Computed values

When solid Co(C8H12P)(C8H12) (C8H12P has SMILES Cc1[p-]c(C)c(C)c1C, C8H12 has SMILES CC1=C(C)C(C)=C1C) (P21/c phase, molecular solid, 4 formula units in each primitive cell) is calculated with PBE0-D4//rev-vdW-DF2 (remark: the same calculation in rev-vdW-DF2 missed its lab check on differences between like compounds), the static energy of sublimation ΔE_sub, phonons and molecular vibrations excluded is 95.8 kJ mol⁻¹, the latent heat of sublimation at 298 K, estimated by subtracting 2RT from the static energy is 90.8 kJ mol⁻¹ and the D4 London dispersion contribution to the sublimation energy (no vibrations) is 104.0 kJ mol⁻¹. We ran ωB97M-V//r²SCAN+rVV10 on the reaction Ru(tmm)(CO)3 → Ru(tmm)(CO)2* + CO (Ru(tmm)(CO)3 = tricarbonyl(trimethylenemethane)ruthenium) at a full inhibitor layer of aniline (bound by aniline + OH* → C6H6N* + H2O; 2.3 per nm²), less one molecule per cell, on hydroxylated monoclinic ZrO2(-111), with 4.5 bridging OH per nm² (1.33 nm² cell) (remark: not checked against measurements; an unconfirmed saddle) and found that its transition-state energy relative to the separated reactants is 0.71 eV, its reaction barrier from the adsorbed state is 1.78 eV and its E_TS(inhibited) − E_TS(uninhibited), each at its best site is 0.03 eV. We ran HSE on Ru on Ge's site in α-GeTe (R3m) (remark: spin-orbit coupling matters here, and is left out; less sure for a partly filled d or f shell; a charge may not be stable; this method missed its lab check) and found that its ε(4−/3−) − E_v is 0.67 eV and its E_c − ε(4−/3−) is 0.06 eV. When the reaction Ru(EtCp)(dmpd)* → Ru(cyclo[C(CHCH3)CHCHCHCH])(dmpd)* + H* on Ru(0001) precovered with 5.0 H per nm² (1.59 nm² cell, dmpd: 2,4-dimethylpentadienyl) is calculated with rev-vdW-DF2 (remark: this method missed its lab check on clean surfaces' barriers; the search may have missed a lower arrangement of the layer; any barrier to entering the layer is left out), the apparent activation energy relative to the gas-phase reactant is -1.13 eV. When B on the Hf site (B_Hf) in monoclinic hafnium(IV) oxide (charge -1, atom: Hf with 7 O at 2.00 to 2.30 Å and 1 B at 2.55 Å, 2.6 Å from the defect) is calculated with r²SCAN, the ground-state Bader charge of Hf is 2.61 e and the change in Hf Bader charge relative to the perfect crystal is -0.04 e. When the twinned slab bounded by two (111) twin boundaries three interplanar spacings apart in BN (boron nitride) (F-43m, No. 216) (both faces combined, in a supercell with a 50 Å repeat) is calculated with HSE06 on r²SCAN geometries (remark: not checked against measurements; a shift away from the gap comes only from the repetition), the calculated decrease in band gap is -0.014 eV, the valence band edge shift with respect to the perfect crystal is 0.029 eV and the CBM shift relative to the perfect crystal is 0.043 eV. When HfCp(NMe2)3 adsorbed on bare Cu2O(111) (associative (non-dissociative) adsorption at 0.81 nm⁻²) is calculated with ωB97M-V//r²SCAN+rVV10 (remark: not checked against measurements; partly dissociated, with a bond stretched by over 18%; distant slab atoms move, so it may depend on the cell's size; the surface is metastable, as it has a lower form), the energy of adsorption, negative when adsorption is favorable is -3.65 eV. When the gas-phase dissociative ionization e⁻ + Si(CH2SiMe3)F3 → SiF3 + CH2SiMe3⁺ (rearranged) + 2 e⁻ is calculated with PBE0-D3(BJ)//ωB97X-D3(BJ) (remark: not checked against measurements), the minimum energy thermochemically required for the reaction at 0 K is 10.66 eV.